First-principles data

Within PBE, P-site Se in zinc blende aluminium phosphide (substitution level 1/27) is found to have a lattice constant a of 5.516 Å, a mean distance from the doped site to its 4 nearest neighbours of 2.541 Å and a change in volume per atom of 0.175 %.
Within PBEsol, the CN2Nb3 (001) surface in Immm, #71 (18.8-Å-thick slab) is found to have a mean distance to the nearest neighbour of 2.149 Å, a distance between the film's outermost nuclei of 17.16 Å and a shortest distance between two atoms of 2.051 Å.